{"compound": "TiN(111), with a full layer of O in the places of the next N, and H on one O in three", "system": "Br atom (no bond to the surface; accepting 2 H bonds from O) of reacted HBr (split into Br (with no bond to the surface) and H (on O)), coverage 1.08 per nm²", "method": "PBEsol ΔSCF on r2SCAN+rVV10 geometries", "remark": "not checked against measurements; an idealized termination; other products may be lower", "core-level Br 3d5/2 binding-energy shift (relative to Br bonded to H in gaseous HBr, after adding the adsorbate-free surface's work function) [eV]": -5.79}
{"compound": "gas-phase ligand-exchange reaction HfCl4 + SiH2Cl2 → HfHCl3 + SiHCl3", "method": "ωB97M-V//ωB97X-D3(BJ)", "remark": "not checked against measurements; a lower saddle may exist", "transition-state enthalpy at 298 K (relative to the separated reactants, singlet path, step 1 of 2) [kJ/mol]": 96.4}
{"compound": "the aqueous oxidation of the Si-C bond of Si(OH)3-CH2SiH3 (a cluster model of SiC or SiCO) by H2O2", "system": "3 further explicit waters, etchant at 1 mol/L, multistep oxidation", "method": "r2SCAN-D4/SMD//B3LYP-D4", "remark": "this method missed its lab check", "Gibbs energy of the reactant complex relative to the separated reactants (25 °C) [kJ/mol]": 11.0, "Gibbs energy of the intermediate relative to the separated reactants (adduct, 25 °C) [kJ/mol]": 83.7, "Gibbs energy of the second transition state relative to the separated reactants (C-O forms, Si-C breaks, O-O breaks and H transfer, 25 °C) [kJ/mol]": 115.0, "Gibbs energy of the product complex relative to the separated reactants (25 °C) [kJ/mol]": -299.4}
{"compound": "SiH2OH* → SiHOH* + H* on W(110)", "method": "harmonic transition-state theory on r2SCAN+rVV10//rev-vdW-DF2", "remark": "the same calculation in rev-vdW-DF2 missed its lab check on barriers", "log10 of the backward rate constant in s⁻¹ (300 °C, per site at unit coverages)": 8.4}
{"compound": "monoclinic hafnia", "system": "nitrogen-nitrogen pair (N_O–N_O), charge +3, spin 1/2, on the O site with 3 Hf at a mean 2.08 Å and the O site with 3 Hf at a mean 2.08 Å, about C1 symmetry, nucleus: Hf with 5 O at 2.00 to 2.11 Å and 2 N at 2.28 to 2.33 Å, 2.28 Å from the atom with the most spin", "method": "HSE06", "remark": "the isotropic part lacks core polarization", "principal ¹⁷⁷Hf hyperfine value (smallest in size) [MHz]": -6.96, "principal ¹⁷⁷Hf hyperfine value (middle in size) [MHz]": -36.2, "principal ¹⁷⁷Hf hyperfine value (largest in size) [MHz]": -39.1}
{"compound": "BuOH adsorbed on bare θ-TaN(0001), ending in Ta", "system": "coverage 1.12 per nm², reacted: split into C4H9O (on Ta) and H (on Ta), 1 O-H bond opened", "method": "r2SCAN+rVV10", "remark": "this method missed its lab check; the surface is metastable, as it has a lower form; other products may be lower", "reactive adsorption energy from the gas (negative if exothermic) [eV]": -4.11}
{"compound": "Ge on Mo's site in free-standing monolayer 2H-MoS2", "method": "dielectric-dependent range-separated hybrid r2SCAN", "remark": "such values missed their lab check", "transition level above valence band (+1/0) [eV]": 0.61, "transition level below conduction band (+1/0) [eV]": 2.14, "transition level relative to the vacuum level (+1/0) [eV]": -6.05, "transition level above valence band (0/-1) [eV]": 1.45, "transition level below conduction band (0/-1) [eV]": 1.30, "transition level relative to the vacuum level (0/-1) [eV]": -5.21}
{"compound": "IrHCl2⁺ → Cl⁺ + IrHCl in the gas phase", "method": "ωB97M-V//ωB97X-D3(BJ)", "remark": "not checked against measurements", "dissociation energy at 0 K [eV]": 6.93}
{"compound": "monoclinic zirconium dioxide", "system": "selenium substituting for oxygen (Se_O), lowest-energy configuration for each charge state", "method": "HSE06", "remark": "not checked against measurements", "transition level above the valence band top at a hydrostatic volume change of -1.5% (+2/0) [eV]": 2.349, "transition level above the valence band top at a hydrostatic volume change of +1.5% (+2/0) [eV]": 2.461, "transition level above the valence band top at -2% biaxial strain in the (001) plane (+2/0) [eV]": 2.650, "transition level above the valence band top at +2% biaxial strain in the (001) plane (+2/0) [eV]": 2.277, "transition level above the valence band top at -1% strain under uniaxial stress along [100] (+2/0) [eV]": 2.372, "transition level above the valence band top at +1% strain under uniaxial stress along [100] (+2/0) [eV]": 2.439}
{"compound": "an O vacancy near the interface of amorphous Al2O3 on amorphous SiO2", "system": "2.1 Å into the amorphous Al2O3 from interface 2, at a site bonded to 3 Al", "method": "r²SCAN", "remark": "one site in one model; a metastable level in HSE06; includes a wider rearrangement of the stack; the same calculation in HSE06 missed its lab check", "transition level above valence band of amorphous Al2O3 (+1/0) [eV]": 1.73}
{"compound": "InGaZnO4 with an amorphous structure", "system": "O atom (neighbours Ga at 1.87 Å (which has 4 O), Zn at 1.89 Å (4 O), Zn at 1.96 Å (4 O); 2.54 Å from the defect) at an O vacancy (charge 0; the missing O was bonded to 1 In and 3 Zn; nearest metals In at 1.6 Å, Zn at 1.8 Å, Zn at 2.2 Å, Zn at 2.6 Å and In at 3.2 Å), broadening = 1 eV, energy calibrated to expt. ZnO peak", "method": "r2SCAN with half a core hole", "remark": "not checked against measurements; a learned potential made the glass", "peak cross-section of the O K-edge absorption (1st of 4 peaks) [Mb]": 1.11, "peak cross-section of the O K-edge absorption (2nd of 4 peaks) [Mb]": 0.73, "peak cross-section of the O K-edge absorption (3rd of 4 peaks) [Mb]": 0.68, "peak cross-section of the O K-edge absorption (4th of 4 peaks) [Mb]": 0.58}
{"compound": "Al(iPr-amd)(C2H5)* → Al(C2H5)* + iPr-amd* on Al/Ni-terminated NiAl(110)", "system": "iPr-amd: N,N'-diisopropylacetamidinate", "method": "r2SCAN+rVV10//rev-vdW-DF2", "remark": "this method puts whole depositions too far uphill", "reaction energy (each species adsorbed separately) [eV]": 0.40}